Computed values

Formula	Symmetry	Case	Method	Remark	Result
RhSi	Pnma	Y on Rh's site	PBEsol on r²SCAN geometries	not checked against measurements; may not be converged with the cell's size	Y impurity formation energy, referenced to bulk Y and bulk Rh 2.68 eV
Ta	Im-3m	Cr on Ta's site	r²SCAN	not checked against measurements	E_sol(Cr) vs. bulk Cr 0.65 eV
interstitially incorporated Co in amorphous Nb2O5	-	charge +2, Fermi level at mid-gap, mean over cells' lowest sites	HSE06 on r²SCAN geometries	not checked against measurements; a learned potential made the glass	dissolution energy with respect to a free Co atom -6.31 eV
additional Ir atom in phosphosilicate glass (PSG) containing one P atom for every eight Si atoms	-	charge -1, Fermi level at mid-gap, mean over cells' lowest sites	PBEsol on r²SCAN geometries	not checked against measurements; the glass is a bond-switching model	E_sol vs. bulk Ir 5.49 eV; dissolution energy with respect to a free Ir atom -2.88 eV
AuAl2	Fm-3m, no. 225	substitutional Ge on the Au site, rich limits set by the pure elements or spontaneous vacancies, ignoring other compounds	optB86b-vdW on r²SCAN geometries	not checked against measurements	solution energy of Ge under Au-rich conditions, relative to bulk Ge 1.45 eV; solution energy of Ge under Al-rich conditions, relative to bulk Ge 0.12 eV
Pd2Si	P-62m, no. 189	substitutional Ti on the Si site, the lowest of the inequivalent sites	r²SCAN	not checked against measurements	Ti impurity formation energy, referenced to bulk Ti and bulk Si 0.53 eV
TaN	P-62m, no. 189	one P atom captured by the N monovacancy, P next to 5 Ta and 2 N, including the vacancy's formation, P taken from PH3 with release of H2, removed N referred to the pure element	PBEsol on rescaled r²SCAN geometries	not checked against measurements	solution energy without ZPE correction 4.34 eV; energy of solution corrected for zero-point vibrations using r2SCAN frequencies 4.20 eV
interstitially incorporated Rh in amorphous AlN	-	charge +1, Fermi level at mid-gap, mean over cells' lowest sites	HSE06 on r²SCAN geometries	not checked against measurements; a learned potential made the glass; the glass settled further in some cells	dissolution energy with respect to a free Rh atom -2.96 eV
an extra Ag atom in amorphous HfO2	-	charge -1, Fermi level at mid-gap, mean over cells' lowest sites	DD-PBE0 on r²SCAN geometries	not checked against measurements; a learned potential made the glass; an electronic state is unsure; the glass settled further in some cells	dissolution energy with respect to a free Ag atom 1.27 eV
interstitial W in a bond-switching model of normal-density amorphous SiO2	-	charge 0, mean over cells' lowest sites	r²SCAN+rVV10 on r²SCAN geometries	not checked against measurements; the glass is a bond-switching model	E_sol vs. bulk W 5.75 eV; dissolution energy with respect to a free W atom -2.60 eV
CuAl2	I4/mcm, no. 140	substitutional Os on the Al site	PBEsol on r²SCAN geometries	not checked against measurements	Os impurity formation energy, referenced to bulk Os and bulk Al 0.83 eV
Ni3Si	Pm-3m, no. 221	one S atom captured by the Ni monovacancy, S next to 11 Ni and 1 Si, one Si atom moved from its own site to a site of Ni, including the vacancy's formation, S taken from S2 gas, removed Ni referred to the pure element	PBEsol on rescaled r²SCAN geometries	not checked against measurements	solution energy without ZPE correction 1.20 eV; energy of solution corrected for zero-point vibrations using r2SCAN frequencies 1.22 eV
Ta5N6	P63/mcm	Sc on Ta's site, the lowest of the inequivalent sites	optB86b-vdW on r²SCAN geometries	not checked against measurements	Sc impurity formation energy, referenced to bulk Sc and bulk Ta -2.67 eV
HfB2	P6/mmm, no. 191	substitutional Be on the Hf site	PBEsol on r²SCAN geometries	not checked against measurements; may not be converged with the cell's size	Be impurity formation energy, referenced to bulk Be and bulk Hf 4.43 eV
interstitially incorporated Ga in amorphous Ta75Si25	-	relaxed from the largest voids, mean over sites	PBEsol on r²SCAN geometries	not checked against measurements; a learned potential made the glass	E_sol vs. bulk Ga 0.80 eV
interstitially incorporated Zn in amorphous Ta40W35Si25	-	relaxed from the largest voids, mean over sites	PBEsol on r²SCAN geometries	not checked against measurements; a learned potential made the glass; the glass settled further at some sites	E_sol vs. bulk Zn 0.70 eV
MoSi2	I4/mmm, no. 139	substitutional Mg on the Mo site	RPBE on r²SCAN geometries	not checked against measurements; may not be converged with the cell's size	Mg impurity formation energy, referenced to bulk Mg and bulk Mo 3.28 eV
TaB2	P6/mmm	F trapped at a vacancy of Ta, F next to 1 B, host B displaced off the lattice sites, including the vacancy's formation, F taken from F2 gas, removed Ta referred to the pure element	r²SCAN	not checked against measurements; the real crystal is probably full of vacancies, unlike this ideal one	solution energy without ZPE correction -0.29 eV; dissolution energy including zero-point vibrational energy -0.22 eV
Mo2N	I41/amd, no. 141	substitutional Y on the Mo site	optB86b-vdW on r²SCAN geometries	not checked against measurements; the host's order may not be its lowest; the perfect host can distort, which makes this less sure; may not be converged with the cell's size	Y impurity formation energy, referenced to bulk Y and bulk Mo -1.19 eV
interstitially incorporated Ni in amorphous Ga2O3	-	charge +2, Fermi level at mid-gap, mean over cells' lowest sites	PBEsol on r²SCAN geometries	not checked against measurements; a learned potential made the glass	E_sol vs. bulk Ni -0.38 eV; dissolution energy with respect to a free Ni atom -5.84 eV
TiC	Fm-3m	interstitial P, most stable site, P takes a site of C and pushes that atom out, P next to 1 C and 6 Ti, host C displaced off the lattice sites, P taken from P2 gas	r²SCAN	not checked against measurements; the lowest interstitial has a host atom off its site, which may take a high barrier to reach; in the undisturbed crystal it would dissolve less, bind to vacancies more strongly and perhaps move faster	solution energy without ZPE correction 3.24 eV; dissolution energy including zero-point vibrational energy 3.30 eV
interstitially incorporated Bi in amorphous W64B20N16	-	relaxed from the largest voids, mean over sites	r²SCAN	not checked against measurements; a learned potential made the glass	E_sol vs. bulk Bi 3.04 eV
interstitially incorporated Ga in amorphous La2O3	-	charge +1, Fermi level at mid-gap, mean over cells' lowest sites	r²SCAN	not checked against measurements; a learned potential made the glass; the glass settled further in some cells; charge or spin leaves the guest in some cells	E_sol vs. bulk Ga 0.00 eV; dissolution energy with respect to a free Ga atom -2.84 eV
TiAlN2	I41/amd, no. 141	one Br atom captured by the Ti monovacancy, Br next to 6 N and 3 Ti and 1 Al, one Al atom moved from its own site to a site of Ti, including the vacancy's formation, Br taken from HBr with release of H2, removed Ti referred to the pure element	PBEsol on rescaled r²SCAN geometries	not checked against measurements	solution energy without ZPE correction 10.38 eV; energy of solution corrected for zero-point vibrations using r2SCAN frequencies 10.40 eV
PtAl2	Fm-3m	Zn on Al's site, rich limits set by the pure elements or spontaneous vacancies, ignoring other compounds	RPBE on r²SCAN geometries	not checked against measurements	solution energy of Zn under Pt-rich conditions, relative to bulk Zn -0.56 eV; solution energy of Zn under Al-rich conditions, relative to bulk Zn 0.76 eV
TiN	Fm-3m, no. 225	substitutional Ga on the N site, rich limits set by the pure elements or spontaneous vacancies, ignoring other compounds	RPBE on r²SCAN geometries	not checked against measurements	solution energy of Ga under Ti-rich conditions, relative to bulk Ga 4.61 eV; solution energy of Ga under N-rich conditions, relative to bulk Ga 6.37 eV
Ta2C	P-3m1, no. 164	Au interstitial	r²SCAN	not checked against measurements	E_sol(Au) vs. bulk Au 7.13 eV
Re	P63/mmc	Zr on Re's site	PBEsol on r²SCAN geometries	not checked against measurements	E_sol(Zr) vs. bulk Zr 1.12 eV
Ta2N	P-31m	In on Ta's site, rich limits set by the pure elements or spontaneous vacancies, ignoring other compounds	optB86b-vdW on r²SCAN geometries	not checked against measurements	solution energy of In under Ta-rich conditions, relative to bulk In 3.31 eV; solution energy of In under N-rich conditions, relative to bulk In 1.77 eV
Mo3Al	Pm-3n, no. 223	substitutional Sn on the Al site, rich limits set by the pure elements or spontaneous vacancies, ignoring other compounds	RPBE on r²SCAN geometries	not checked against measurements	solution energy of Sn under Mo-rich conditions, relative to bulk Sn 0.31 eV; solution energy of Sn under Al-rich conditions, relative to bulk Sn 1.23 eV
interstitially incorporated Co in amorphous MgAl2O4	-	charge +2, Fermi level at mid-gap, mean over cells' lowest sites	r²SCAN+rVV10 on r²SCAN geometries	not checked against measurements; a learned potential made the glass	E_sol vs. bulk Co 1.73 eV; dissolution energy with respect to a free Co atom -3.17 eV
Mo3Si	Pm-3n	La on Si's site, rich limits set by the pure elements or spontaneous vacancies, ignoring other compounds	optB86b-vdW on r²SCAN geometries	not checked against measurements	solution energy of La under Mo-rich conditions, relative to bulk La 4.82 eV; solution energy of La under Si-rich conditions, relative to bulk La 6.05 eV